PBEsol on r²SCAN geometries run on TaC in Fm-3m, Cr dissolved, chemical potentials bounded by the elemental phases or spontaneous vacancy formation, competing compounds not considered (remark: not checked against measurements) finished: Q_int (equilibrium, Ta-rich, from the most stable site) = 7.36 eV, Q_int (equilibrium, C-rich, from the most stable site) = 7.79 eV
DFT (r2SCAN) run on amorphous In-Ga oxide (In:Ga = 1:2), O atom (bonded to 1 In and 2 Ga; 2.94 Å from the defect) at interstitial H (charge -1; as H on metal; nearest metals In at 1.8 Å, In at 1.9 Å, Ga at 2.6 Å, Ga at 3.0 Å and Ga at 3.1 Å) (remark: such values missed their lab check; a learned potential made the glass; usually not the lowest form at this charge; includes a lasting rearrangement of the glass) finished: oxygen-17 quadrupolar coupling C_Q = 5.53 MHz, asymmetry parameter of the nuclear quadrupole interaction = 0.29
hybrid DFT (HSE06) run on zinc-blende BP, substitutional gadolinium on the boron site, each chemical potential set to the energy per atom of the pure element (remark: not converged with the cell's size; the guest's 4f shell is frozen; not checked against measurements) finished: formation energy with the Fermi level at midgap = 5.68 eV, favored charge state for the Fermi level at the gap center = 0.00 e, defect formation energy of the +1 charge state for EF at the valence band edge = 5.29 eV, defect formation energy of the 0 charge state for EF at the valence band edge = 5.68 eV
LAK on r²SCAN geometries run on indium gallium oxide (amorphous, 2 In per 1 Ga), O atom (bonded to 3 In and 1 Ga; to 2 In and 1 Ga without the defect; 3.69 Å from the defect) at interstitial H (charge +1; as a hydroxyl; nearest metals In at 2.6 Å, In at 2.8 Å, In at 2.8 Å, Ga at 3.3 Å and In at 3.6 Å) (remark: such values missed their lab check; a learned potential made the glass) finished: oxygen-17 quadrupolar coupling C_Q = 2.60 MHz
r²SCAN on HSE06 geometries run on monoclinic Ga2O3, defect pair of substitutional beryllium on the gallium site and substitutional silicon on the gallium site, charge +1, spin 1/2, on the Ga site with 4 O at a mean 1.84 Å and the Ga site with 4 O at a mean 1.84 Å, about Cs symmetry, nucleus: Si with 4 O at 1.64 to 1.65 Å, part of the defect, 3.22 Å from the atom with the most spin (remark: the isotropic part lacks core polarization) finished: Si-29 contact hyperfine constant = 0.79 MHz, ²⁹Si anisotropic HFCC A_aniso (A∥ = A_iso + 2A_aniso) = -0.45 MHz
rev-vdW-DF2 run on overall reaction Mo(C6H6)2(g) + 18 N2H4(g) → Mo(s) + 12 HCN(g) + 24 NH3(g) (remark: this method missed its lab check, putting depositions too far uphill) finished: reaction energy from total electronic energies = -9.81 eV, ΔG at 200 °C with each gas at 1 bar = -24.55 eV, ΔG at 300 °C with each gas at 1 bar = -27.23 eV, ΔG at 400 °C with each gas at 1 bar = -29.93 eV
HSE06 on r²SCAN+rVV10 geometries run on La/H co-substituted polar orthorhombic HfO2, La at 6.25% of the cation sublattice and H at 3.12% of the anion sublattice, mechanically free, single SQS configuration Hf30La2O62H2, uniform polarization flip, spacer layers turn polar and polar layers turn into spacers (remark: not checked against measurements; may be too low, as this method's own top may lie elsewhere) finished: polarisation switching barrier = 53.2 meV per formula unit
HSE06-D3(BJ)//r²SCAN+rVV10 run on (101) surface of α-cristobalite SiO2 with 4.9 Q³ silanols per nm², reaction Zn-O-H* + ZnEt2 → Zn-O-ZnEt* + C2H6 (next cycle's ligand exchange; following O-H* + ZnMe2 → O-ZnMe* + CH4 and then O-ZnMe* + H2O → O-Zn(OH)* + CH4; the grafted Zn is bonded to one O and one OH of the surface), lateral cell size 1.63 nm² (remark: r2SCAN+rVV10 missed its lab check on barriers; a barrierless path may exist; the reference surface relaxed to a lower form) finished: E(TS) − E(adsorbed reactants) = 1.20 eV, energy of the activated complex with the isolated reactants taken as zero = 0.50 eV, ΔE‡_rev (adsorbed products → TS) = 1.59 eV, overall kinetic barrier (largest E_later − E_earlier over all pairs of states, counting desorption) = 1.20 eV
rev-vdW-DF2 run on the reaction MoO2Br2* → MoO2Br* + Br* on Si-terminated tetragonal MoSi2(112) precovered with 16.9 Si per nm², 1.24 nm² cell (remark: this method missed its lab check on clean surfaces' barriers; the surface itself rearranges; the layer rearranges into a lower form than its reference; the layer has a lower arrangement that the search missed; counts from the reactant's rearranged layer; the top may be too high, as its layer is in a higher form than the reactant's) finished: ETS − EIS, with the adsorbed reactant as initial state = 0.12 eV
DFT (r2SCAN) run on ordered Hf0.5Zr0.5O2 in Pc, defect pair of substitutional tantalum on the hafnium site and an oxygen vacancy defect, polar orthorhombic phase, Hf and Zr in alternate (001) planes, charge +3, on the O site with 2 Hf at 2.13 to 2.25 Å and 2 Zr at 2.13 to 2.26 Å, atom: O with 1 Ta at 1.90 Å, 1 Hf at 2.28 Å and 1 Zr at 2.28 Å, 1.9 Å from the defect finished: ground-state Bader charge of O = -1.27 e, defect-induced change in the Bader charge on oxygen = 0.05 e
RPBE run on Mg at the Σ9 (114)[1-10] symmetric tilt grain boundary in fcc Ir, one solute atom per 1.25 nm² (remark: the same calculation in r2SCAN missed its lab check) finished: solute segregation energy to the lowest-energy site from a substitutional site in bulk Ir (negative if bound) = -0.75 eV
DFT-PBEsol run on Co in P63/mmc, step edge parallel to [0001] between (10-10) terraces, vicinal surface: (2-1-10), unreconstructed, step height: one layer, terrace width: 3.7 Å, terrace termination: short d12, edge termination: lowest PBEsol energy, min. CN: 7 (Co), site average: Co atoms with CN 11, r_cut = 2.92 Å finished: z − z_bulk (z along the outward normal of the vicinal surface) = 0.05 angstrom, average bond length change relative to bulk = -0.4 %, centroid of the occupied d-projected DOS with respect to EF = -2.24 eV, site-resolved magnetic moment = 1.59 Bohr magnetons
DFT-PBEsol run on Sb diffusion along the (10-12)[1-210] symmetric tilt grain boundary in hcp Ru (remark: the same calculation in r2SCAN missed its lab check) finished: ΔE_seg (reference: most stable solute site in bulk Ru, negative = segregation favored) = -0.42 eV
HSE06 on r²SCAN geometries run on non-crystalline In–Ga–Zn oxide with [In]:[Ga]:[Zn] = 5:1:3, In atom (with a share of the trapped electrons; neighbours O at 2.12, 2.15, 2.17 and 2.21 Å; nearest metal In at 2.91 Å; 3.73 Å from the defect) at an O vacancy holding one H (charge -1; as H on metal; the missing O was bonded to 2 In and 2 Zn; nearest metals Zn at 1.7 Å, Zn at 2.0 Å, In at 2.3 Å, In at 2.4 Å and Ga at 3.5 Å) (remark: such values missed their lab check, which had only other elements; a learned potential made the glass; it may ionize in a larger cell; metals trap two of the electrons, and in HSE06 such forms are almost never as stable as charge +1) finished: ¹¹⁵In quadrupolar coupling constant C_Q = -108 MHz, asymmetry parameter of the nuclear quadrupole interaction = 0.25
DFT (LDA) run on (111) superlattice composed of the perovskites CaTiO3 and CaZrO3, period of 2 + 2 cation planes, relaxed to zero stress (remark: not checked against measurements) finished: excess energy over a mechanical mixture of 0.5 perovskite CaTiO3 and 0.5 perovskite CaZrO3 = 75.7 meV per formula unit
r²SCAN+rVV10 run on MeOH adsorbed on bare zinc-blende ZnS(110), coverage 0.82 per nm², intact finished: shortest O(adsorbate)-Zn(surface) bond length = 2.08 angstrom, minimum H-bond length, adsorbate O-H···S (H···acceptor distance) = 2.48 angstrom, largest Δd(C-O) on adsorption = 0.018 angstrom, largest Δd(O-H) on adsorption = 0.013 angstrom, largest Δd(C-H) on adsorption = -0.005 angstrom